Computed values

crystal  space group  system  functional  remark  result
structurally amorphous Cu65N35  -  prepared by melt quenching, static atoms  LDA + Kubo-Greenwood on PBEsol geometries  the same calculation in r2SCAN missed its lab check on glasses; the cells have too few levels near the Fermi level for a sure extrapolation; the true value may be far higher, owing to localization; some light atoms bonded to each other; partly a metal with trapped N2 molecules; its elements have begun to separate, so it may depend on the cell's size; not fully relaxed; a learned potential made the glass  residual resistivity 777 μΩ cm
atomic O adsorbed on bare α-MoO3(010)  -  θ = 0.77 nm⁻²  HSE06-D3//r2SCAN+rVV10  not checked against measurements  adsorption energy (negative if bound) -1.78 eV; adsorption energy (against half a free O2 molecule) 0.93 eV
bare tungsten(110)  -  reaction [C2H3O2]* + MoF6 → F* + [C2H3O2]MoF5* at a full inhibitor layer of acetic acid (bound by AcOH → C2H3O2* + ½ H2; 7.4 per nm²), supercell area 1.48 nm², p_gas = 10 Pa  transition-state theory on rev-vdW-DF2//r2SCAN+rVV10  not checked against measurements; each molecule is taken to wait as the bound ion; the adsorbed precursor is ionized, so this holds only at about one per cell; with estimated vibrations  log10 of the net rate per site in s⁻¹, ignoring competing reactions (250 °C) -22.3; log10 of the net rate per site in s⁻¹, ignoring competing reactions (400 °C) -16.0; log10 of the net rate per site in s⁻¹, ignoring competing reactions (550 °C) -13.0
N2O adsorbed on bare Si(100), with buckled dimers (p(2×2))  -  coverage 0.85 per nm², intact  r2SCAN+rVV10  at best metastable, as a reacted form is lower in r2SCAN+rVV10  net Bader charge on the adsorbate -1.47 e; vacuum level shift on adsorption 0.70 eV
reaction C2* → 2 C* on Sc/Si-terminated ScSi(010) (axes c < a < b)  -  -  harmonic transition-state theory on RPBE//rev-vdW-DF2  -  log10 of the forward rate constant in s⁻¹ (200 °C) -13.9; log10 of the forward rate constant in s⁻¹ (300 °C) -9.2; log10 of the forward rate constant in s⁻¹ (400 °C) -5.9; log10 of the backward rate constant in s⁻¹ (300 °C, per site at unit coverages) 5.1
CHNH* dissociation into CH* and NH* on Ru(10-15)  -  -  RPBE//rev-vdW-DF2  -  activation barrier from the adsorbed reactant 0.83 eV
hydroxylated (-111) face of monoclinic-phase HfO2 bearing 2.3 terminal and 2.3 bridging OH groups per square nanometer  -  surface O atom (bonded to H and 2 Hf; 0.3 Å below the adsorbate-free surface's top heavy atom) beside the adsorbed product of the step O-H* + RuCp2 → O-Ru(C5H5)* + CpH, θ = 0.76 nm⁻²  r2SCAN ΔSCF on r2SCAN+rVV10 geometries  its lab check passed, but had no case like this; the product may have lower forms  core-level O 1s binding energy (from the vacuum level of the adsorbate-free surface, calibrated to one measured line) 536.32 eV; core-level O 1s binding-energy shift (relative to the substrate's own line) 1.11 eV; initial-state part of the O 1s shift (relative to the substrate's own line) 0.16 eV; final-state (screening) part of the O 1s shift (relative to the substrate's own line) 0.95 eV
Al3Ti  I4/mmm  (1 0 1) slab, outer planes as cut: Al/Al/Al/Ti at depths of 0.0/0.9/1.8/2.6 Å, axes: 3.8 × 3.8 × 8.6 Å  r2SCAN+rVV10//rev-vdW-DF2  not checked against measurements  surface energy (at mid-range chemical potentials) 2.02 J/m2
gas-phase dissociative ionization e⁻ + Hacnac → acnac⁺ (rearranged) + H + 2 e⁻  -  parent molecule: 4-methylamino-3-penten-2-one, acnac: the neutral radical of the 4-methylamino-3-penten-2-onato ligand  PBE0-D3(BJ)//ωB97X-D3(BJ)  -  thermochemical threshold energy at 0 K 9.96 eV
single P-for-Rh substitution in the uppermost atomic plane of Rh(111)  -  -  RPBE on rescaled rev-vdW-DF2 geometries  the same calculation in rev-vdW-DF2 missed its lab check on pure metals  substitution energy (P taken from gaseous PH3 minus 3/2 H2, Rh returned to solid Rh) -1.13 eV; segregation energy (from the like site 4.3 Å deep, negative if this site is favored) -1.26 eV
bond-breaking step that turns adsorbed CH3C(CH2)NH2 into adsorbed CH3C(CH2)NH plus hydrogen adatom on Ni/Si-terminated NiSi(111)  -  -  harmonic transition-state theory on r2SCAN+rVV10//rev-vdW-DF2  the same calculation in rev-vdW-DF2 missed its lab check on barriers  log10 of the forward rate constant in s⁻¹ (200 °C) 1.7; log10 of the forward rate constant in s⁻¹ (300 °C) 3.7; log10 of the forward rate constant in s⁻¹ (400 °C) 5.2; log10 of the backward rate constant in s⁻¹ (300 °C, per site at unit coverages) -1.5; log10 of the reaction probability per collision from the gas (300 °C) 0.0
SiBr3CH3 on tetragonal MoSi2(112) with Si termination  -  -  detailed balance with unit sticking on r2SCAN+rVV10//rev-vdW-DF2  the same calculation in rev-vdW-DF2 missed its lab check on binding energies  log10 of the desorption rate constant in s⁻¹ (200 °C) 11.6; log10 of the desorption rate constant in s⁻¹ (300 °C) 12.4; log10 of the desorption rate constant in s⁻¹ (400 °C) 13.0